First-principles data

1. Si: silicon with 2 Sb added and 1 Si removed, in charge state +1, structure 626d1d: r2SCAN total energy change from the initial state 0.20 eV